First-principles data

CaF2-type cobalt disilicide, biaxial ε∥ = -2%, (001) plane; GFN1-xTB (tight binding); energy relative to the unstrained cell: 5.326 meV/atom; mean in-plane stress, positive in tension: -2.907 GPa
Zr₂TaNbN₄ (P6̄m2), biaxial ε∥ = +1.5%, (112̄0) plane; PET-OMat-S (machine-learned potential); energy relative to the unstrained cell: 8.396 meV/atom; mean in-plane stress, positive in tension: 7.655 GPa
wurtzite aluminium nitride (P6₃mc), biaxial ε∥ = -1.5%, (112̄0) plane; PBE+D3(BJ); energy relative to the unstrained cell: 5.467 meV/atom; mean in-plane stress, positive in tension: -5.693 GPa
Sn (Fm-3m), -2.4% uniaxial strain along [111]; DFT (LDA) (remark: doubtful: the k-mesh, or the interpolation on it, may be too coarse); energy relative to the unstrained cell: -3.352 meV/atom; uniaxial stress, positive in tension: 0.745 GPa
HfTiZr₂O₈ (P4̄2m), -2% [001] uniaxial strain; DFT (LDA); energy relative to the unstrained cell: 4.836 meV/atom; uniaxial stress, positive in tension: -7.489 GPa
β-gallium monoselenide, biaxial ε∥ = -1%, (0001) plane; SevenNet-l3i5+D3(BJ) (machine-learned potential); energy relative to the unstrained cell: 1.771 meV/atom; mean in-plane stress, positive in tension: -1.180 GPa
KLaTi₂O₆ (P4/mmm), biaxial ε∥ = +1.5%, (100) plane; DFT (LDA); energy relative to the unstrained cell: 6.254 meV/atom; mean in-plane stress, positive in tension: 5.951 GPa
WMoO₆ (Pmm2), +1.5% [100] uniaxial strain; DFT-PBE; energy relative to the unstrained cell: 3.947 meV/atom; uniaxial stress, positive in tension: 5.954 GPa
Ge₃Si₅ (Pm), uniaxial ε_[100] = -2.4%, ε⊥ = 0; PET-OMat-S (machine-learned potential); energy relative to the unstrained cell: 5.922 meV/atom; uniaxial stress, positive in tension: -3.732 GPa
TaWCo₆ (P6̄m2), +2.4% [112̄0] uniaxial strain; PET-MAD-S 1.6 (machine-learned potential); energy relative to the unstrained cell: 6.808 meV/atom; uniaxial stress, positive in tension: 7.743 GPa
CdZnO₂ (P3m1), +1.5% [0001] uniaxial strain; DFT-PBEsol; energy relative to the unstrained cell: 1.100 meV/atom; uniaxial stress, positive in tension: 1.786 GPa
RbLaZr2O6 (Amm2), +2.4% biaxial strain in the (001) plane; PET-MAD-S 1.6 (machine-learned potential); energy relative to the unstrained cell: 15.31 meV/atom; mean in-plane stress, positive in tension: 6.877 GPa